Simulation summary

[r2SCAN+rVV10] Gd6IrCl10 in P-1, No. 2: mean Bader basin volume (Gd) = 18.1 Å³, mean Bader basin volume (Ir) = 34.7 Å³, mean Bader basin volume (Cl) = 32.7 Å³
[r2SCAN] Nb2Co2Ga in P4/mbm, No. 127: reflectance (450 nm) = 60 %, reflectance (550 nm) = 58 %, reflectance (633 nm) = 59 %, reflectance (650 nm) = 59 %